Simulation summary

4H-SiC (P6₃mc), silicon-on-carbon antisite defect paired with a missing carbon atom, 4H polytype, charge +1, C1 symmetry by PBEsol at r2SCAN's lattice => mean distance from Si to 4 Si neighbours (for the defect's Si) 2.192 Å